We ran r²SCAN+D3(BJ) on Sc2AsPS8 (P1) and found that its mean electron effective mass is 0.88 m_e. We ran DFT (LDA) on NbVO5 (P21/m) (remark: doubtful) and found that its mean electron effective mass is 1.04 m_e. When magnesium molybdate (C2/c) is calculated with r²SCAN+D3(BJ), the mean electron effective mass is 2.61 m_e. We ran MVS on a free-standing 2D crystal of Hf3TiS4Se4 (Cm) (number of layers: 2) and found that its mean electron effective mass is 0.56 m_e. When Li4CuNCl2 (Immm) is calculated with DFT-PBEsol (remark: doubtful), the mean electron effective mass is 0.46 m_e. When Ga3BP4 (Amm2) is calculated with DFT-r2SCAN, the mean electron effective mass is 0.32 m_e. We ran LAK on bismuth selenoiodide (P21/m) and found that its mean electron effective mass is 0.28 m_e. We ran DFT (LDA) on a free-standing 2D crystal of PbMn2Br6 (C2/m) (number of layers: 2) and found that its mean electron effective mass is 1.32 m_e. When a free-standing 2D crystal of Bi3Sb3S4Te5 (P1) (1 layer thick) is calculated with r²SCAN+D3(BJ), the mean electron effective mass is 0.16 m_e. When RbK2I3 (Immm) is calculated with DFT-PBEsol, the mean electron effective mass is 0.32 m_e. When Ta3TeI7 (P63mc) is calculated with rVV10, the mean electron effective mass is 0.88 m_e. When LaAgSe2O8 (P-3m1) is calculated with DFT-r2SCAN, the mean electron effective mass is 0.53 m_e. When a free-standing 2D crystal of hafnium disulfide (R-3m) (number of layers: 4) is calculated with DFT (LDA), the mean electron effective mass is 0.42 m_e. When SbVO4 (Pbcn) is calculated with DFT-PBEsol (remark: doubtful: two programs disagree under PBEsol), the mean electron effective mass is 1.47 m_e. We ran DFT-r2SCAN on HgMg2SeSTe (Cm) and found that its mean electron effective mass is 0.13 m_e. When Sr2ZnPAs (P21/m) is calculated with DFT-r2SCAN, the mean electron effective mass is 0.57 m_e.